| crystal | symmetry | system | method | remark | result |
|---|---|---|---|---|---|
| NaCl-type tin monoarsenide | - | - | PET-OMat-S (machine-learned potential) | - | G_VRH 38.60 GPa; E_VRH 96.83 GPa; elastic stiffness coefficient c11 163.0 GPa; elastic stiffness coefficient c12 17.08 GPa; elastic stiffness coefficient c44 24.47 GPa; Poisson's ratio (Voigt–Reuss–Hill average) 0.254 |
| Ba₂CuTe₃ (barium copper telluride) | P6̄ | at 4 GPa | PBEsol | - | lattice constant a 7.748 angstrom; unit-cell edge length c 4.677 angstrom; density ρ 4.924 g/cc; average nearest-neighbor distance 2.684 angstrom; smallest first-neighbour distance of copper 2.415 angstrom; maximum first-shell Cu–neighbour separation r_max 2.415 angstrom |
| intermetallic RhCo | R3̄m | - | MS2 | doubtful: it includes the strain energy of another functional's geometry | relative energy vs. the P6̄m2 polymorph 30.10 meV/atom |
| Pt2CoRuSi4 | Pm | - | PET-OMat-S (machine-learned potential) | - | cell volume per atom 14.1 A^3/atom |